{"formula": "MoTi₃S₈", "sg": "Cmmm, no. 65", "xc": "DFT-r2SCAN", "V/N [Å³ per atom]": 19.4}